Simulation summary

Formula	Symmetry	System	Theory	Remark	Result
otherwise bare InN(101̄0)	-	reaction H* + H* → H2(g) (recombinative desorption) at two bonded surface atoms (In-H and N-H), 1.61 nm² cell	transition-state theory on HSE06-D3(BJ)//r2SCAN+rVV10	r2SCAN+rVV10 missed its lab check on barriers	base-10 logarithm of the barrier-crossing rate constant in s⁻¹ at 400 °C -4.7; base-10 logarithm of the barrier-crossing rate constant in s⁻¹ at 550 °C -1.4; base-10 logarithm of the barrier-crossing rate constant in s⁻¹ at 700 °C 0.9
titanium mononitride	Fm3̄m	(100) cleavage with Si replacing Ti atoms at the fracture plane, 2.79 Si per nm² or 1 per 4 primitive cells of the plane, neutral cell, cut between atomic planes 2.12 Å apart, with Ti and N outermost on both sides	r2SCAN meta-GGA	-	cleavage stress σ at an opening of 0.25 Å (unrelaxed) 31.1 GPa; cleavage stress σ at an opening of 0.37 Å (unrelaxed) 33.2 GPa; cleavage stress σ at an opening of 0.45 Å (unrelaxed) 32.5 GPa; cleavage stress σ at an opening of 0.65 Å (unrelaxed) 27.5 GPa; cleavage stress σ at an opening of 0.9 Å (unrelaxed) 19.2 GPa; cleavage stress σ at an opening of 1.4 Å (unrelaxed) 7.90 GPa
Si₂Cl₆(ads) → SiCl₂SiCl₃(ads) + Cl(ads) on Si-terminated PtSi(011), axes b < a < c, at an Si precoverage of 15.8 nm⁻²	-	1.58 nm² cell	harmonic transition-state theory on r2SCAN+rVV10//rev-vdW-DF2	the same calculation in rev-vdW-DF2 missed its lab check on clean surfaces' barriers; the search may have missed a lower arrangement of the layer; DFT didn't follow the whole path; may be too fast, as any rise to the separated fragments isn't counted	decadic logarithm of the forward rate coefficient in s⁻¹ at 200 °C 6.2; decadic logarithm of the forward rate coefficient in s⁻¹ at 300 °C 7.3; decadic logarithm of the forward rate coefficient in s⁻¹ at 400 °C 8.0; log₁₀ of the surface reaction probability per collision from the gas phase at 300 °C -4.9
β-silicon nitride	-	Al–Mg complex (Al_Si–Mg_Si), charge 0, spin 1/2, about C1 symmetry, nucleus: Si with 4 N at 1.72 to 1.74 Å, 1.73 Å from the atom with the most spin, mean of 2 alike	PBEsol on HSE06 geometries	the isotropic part lacks core polarization	²⁹Si isotropic hyperfine coupling constant 14.0 MHz; ²⁹Si anisotropic hyperfine parameter b (with A∥ = a + 2b) 0.07 MHz
aqueous Si–N bond breaking in Si(NHSiH₃)₂(OH)–NHSiH₃ (model cluster for silicon nitride) by H₂O₂ without breaking H₂O₂'s O–O bond	-	3 further explicit waters, etchant at 1 mol/L, associative path	LC-ωPBE-D3(BJ)/SMD//B3LYP-D4	this method missed its lab check; the change with temperature is unreliable; ωB97M-V's Si-N barriers are far below those from measured etch rates	per-bond log10 TST rate (rate in s⁻¹) for 1 M etchant at T = 80 °C -3.2
hydroxylated wurtzite-structure ZnO(101̄0) slab with 3.0 on-top OH, 3.0 bridging OH and 3.0 H₂O per nm²	-	reaction O-H* + Hf(NMe2)4 → O-Hf(NMe2)3* + HNMe2 (first ligand exchange), 1.34 nm² cell	rev-vdW-DF2//r2SCAN+rVV10	r2SCAN+rVV10 missed its lab check on barriers; a barrierless path may exist	activation energy with respect to the adsorbed reactant -0.01 eV; saddle-point energy relative to the separated reactants -1.19 eV; backward barrier from the adsorbed products 0.17 eV
bare (110)-oriented tungsten surface	-	C atom (bonded to 2 H, N and C, and to W of the surface) of intact adsorbed Hf(NEtMe)4, coverage 0.67 per nm²	r2SCAN ΔSCF on r2SCAN+rVV10 geometries	not checked against measurements	core-level C 1s binding-energy shift (relative to C bonded to 2 H, N and C in gaseous Hf(NEtMe)4, after adding the adsorbate-free surface's work function) -0.33 eV; initial-state part of the C 1s shift (relative to C bonded to 2 H, N and C in gaseous Hf(NEtMe)4, after adding the adsorbate-free surface's work function) 2.39 eV; final-state (screening) part of the C 1s shift (relative to C bonded to 2 H, N and C in gaseous Hf(NEtMe)4, after adding the adsorbate-free surface's work function) -2.72 eV
amorphous indium zinc oxide with an atomic In:Zn ratio of 1:3	-	O atom (bonded to 1 In and 3 Zn; 3.63 Å from the defect) at interstitial H (charge +1; as a hydroxyl; nearest metals Zn at 2.2 Å, Zn at 2.5 Å, In at 2.7 Å, In at 2.8 Å and Zn at 2.8 Å)	LAK on r2SCAN geometries	such values missed their lab check; a learned potential made the glass	C_Q(¹⁷O) 3.41 MHz
(001)-oriented monoclinic HfO₂ between (001)-oriented Ti₃AlC electrodes	-	Hf atom (bonded to 5 O at 2.07 to 2.72 Å and 1 C at 2.20 Å; bonded to the added C; 2.7 Å into the monoclinic HfO2(001) from the electrode's outer plane) at C on O's site (1.5 Å outside the electrode's outer plane) in a stack	LAK ΔSCF on r2SCAN geometries	atoms' shifts narrowly missed their lab check; one small model of the interface; atoms move off their sites; the stack's own moments are left out; without the defect, a final state screened by an electron from the metal, up to 1 eV under the poorly screened one; a final state screened by an electron from the metal, up to 1 eV under the poorly screened one; the frozen core made Hf's shifts 21% too large in test molecules	Hf 4f core-level shift relative to the same atom in the defect-free structure -0.77 eV
monoclinic ZrO2	P21/c	Mg on Zr's site next to Si on Zr's site, charge -1, spin 1/2, about C1 symmetry, nucleus: Si with 4 O at 1.60 to 1.68 Å, part of the defect, 3.28 Å from the atom with the most spin	r2SCAN on HSE06 geometries	this charge is never the stable one	N↑ − N↓ in the atom's Voronoi cell -0.001 electrons
Ga vacancy near the interface between Al₂O₃ and Ga-terminated GaAs(001)	-	0.1 Å into the GaAs from interface 1, the upper cation-terminated (001) face of GaAs against Al2O3, at a site bonded to 2 As + 3 O	HSE06 hybrid DFT	one site in one model; a metastable level; includes a wider rearrangement of the stack; the defect moves or rebonds away from this site; not converged with the cell's size; this method missed its lab check; includes rebonding	ΔQ (+1/0) 28.6 amu^½ Å
amorphous InGaZnO4 of low density (5.24 g/cm³)	-	Ga atom (bonded to 4 O; 2.79 Å from the defect) at an O vacancy with one H 2.5 Å away (charge -1; as H on metal; the missing O was bonded to 2 In and 2 Zn; the metals nearest to the vacant site are In at 1.7 Å, Zn at 1.8 Å, In at 2.1 Å, Zn at 2.3 Å and Ga at 3.4 Å)	r2SCAN meta-GGA	not checked against measurements; a learned potential made the glass; it may ionize in a larger cell; metals trap two of the electrons, and in HSE06 such forms are almost never as stable as charge +1; without the cell's charged background, about 0.2 eV higher per unit of positive charge; with the core hole its sign may differ	initial-state contribution to the Ga 1s binding energy shift from the average over Ga atoms in the defect-free film -0.09 eV; initial-state contribution to the Ga 1s binding energy shift, referenced to the same atom with no defect present -0.15 eV